Simulation summary

Cl segregated at the Σ5 (310)[001] symmetric tilt grain boundary in fcc Cu, substituting for Cu 1.5 Å from the boundary plane, one solute atom per 0.81 nm² / DFT-r2SCAN (remark: this method missed its lab check) / segregation energy from a substitutional site in bulk Cu (negative if bound) -0.63 eV
interfacial Mn in the Cu(111)/Ti-TiN(111) coincidence interface (Ti-terminated TiN), substituting on the most open Cu site, one solute atom per 0.66 nm², matched at 4:3 surface cells, rotated by 30°, TiN strained by -2.4% and -2.4% / DFT-r2SCAN (remark: not checked against measurements; an idealized interface, with no sites tried inside the TiN) / segregation energy from a substitutional site in bulk Cu (negative if bound) 0.02 eV
Ti at the Cu(111)‖3C-SiC(111) coincidence interface, SiC being Si-terminated, substituting on the most compressed Cu site, one solute atom per 0.72 nm², matched at 13:9 surface cells, rotated by 13.9°, SiC strained by -1.4% and -1.4% / DFT-r2SCAN (remark: not checked against measurements; an idealized interface, with no sites tried inside the SiC) / segregation energy from a substitutional site in bulk Cu (negative if bound) -0.07 eV
Cl at the Cu(111)/Ta-terminated rock-salt TaN(111) coincidence interface, one solute atom per 0.72 nm², matched at 13:9 surface cells, rotated by 13.9°, TaN strained by -2.3% and -2.3% / DFT-r2SCAN (remark: not checked against measurements; an idealized interface, with no sites tried inside the TaN; the partner has distorted) / segregation energy from a substitutional site in bulk Cu (negative if bound) (most stable site) -0.48 eV